HSE06 gives oxygen interstitial defect in a-In-Ga-O, In/Ga = 2/1 (at a site where it rests at charge 0 as a peroxide ion, with O bonded to Ga at 2.02 Å, Ga at 2.02 Å, In at 2.30 Å, and O bonded to In at 2.20 Å, In at 2.21 Å) (remark: a learned potential made the glass; not checked against measurements, and a related check on crystals missed; a single hole may be bound too weakly; one site in one model) an effective correlation energy U_eff of -0.89 eV.
r²SCAN predicts that missing O atom with N added, near the boundary of amorphous Al2O3 on amorphous InGa3Zn2O8 (2.6 Å into the amorphous InGa3Zn2O8 from interface 1) (remark: one site in one model; the glass itself may hold the carrier; the same calculation in HSE06 missed its lab check) has an E(+1/-1) − EV, with EV of amorphous InGa3Zn2O8 of 1.41 eV.
LDA predicts that a parallel bilayer of H-MoTe2 midway between AbA BcB and AbA CaC stacking (sites lettered from the bottom, anions in capitals, doped by two symmetric gates, carriers at 300 K, atoms held fixed) (remark: not checked against measurements) has a relative electronic free energy at an electron concentration of 3×10¹³ cm⁻² (AbA BcB stacking as reference) of 26.10 meV per unit cell.
r²SCAN+rVV10 predicts that single Ca atom on freestanding pristine monolayer 1T-HfS2 (remark: this method missed its lab check; may not be converged) has an energy of the transition state for crossing the sheet, with the free atom as zero of 1.69 eV and a transition-state energy for passing through the sheet, relative to bulk Ca of 3.93 eV.